Calculated properties

Calculations on cleavage through a sheet of Al on Si sites in the (001) plane of MoSi2 (molybdenum disilicide) (I4/mmm) (C11b-type structure, Al coverage 2.44 nm⁻² (1 per 4 in-plane primitive cells), neutral supercell, cut across a 1.33 Å interplanar gap, both faces Si-terminated) with PBEsol on rescaled r²SCAN geometries (remark: not checked against measurements) yield a change in the relaxed work of separation per Al atom (its segregation energy from the crystal to the new surface, negative if it embrittles) of -0.28 eV, a relative change in the relaxed work of separation (from the pure crystal's) of -2.1 % and a relaxed work of separation (both faces together) of 5.17 J/m².